1. ordered AgInTe<sub>0.5</sub>S<sub>1.5</sub> (C2), electron transport: HSE06 + SOC thermopower S with 1e+18 carriers/cm³ at 900 K -397 μV K⁻¹, thermopower S with 1e+19 carriers/cm³ at 900 K -209 μV K⁻¹, thermopower S with 1e+20 carriers/cm³ at 900 K -75 μV K⁻¹
2. MgZn<sub>2</sub>WN<sub>4</sub> (I-42m): r2SCAN powder SHG coefficient 13.2 pm/V, largest nonlinear optical coefficient d with fundamental and second harmonic polarised in the same direction 18.0 pm/V, nonlinear optical Miller delta δ<sub>M</sub> 0.115 pm/V
3. Zn3TeS2 (Cc): r2SCAN axial strain ε<sub>a</sub> (%) at a volume strain of 1% 0.33, percentage b-axis strain at 1% volumetric strain 0.33, percent change in lattice parameter c per 1% change in volume 0.33
4. Pt<sub>2</sub>GaCrO<sub>8</sub> (Cmmm): r2SCAN mean phonon frequency ⟨ω⟩ for Pt atoms 214 cm^-1, mean phonon frequency ⟨ω⟩ for Ga atoms 217 cm^-1, mean phonon frequency ⟨ω⟩ for Cr atoms 308 cm^-1, mean phonon frequency ⟨ω⟩ for O atoms 500 cm^-1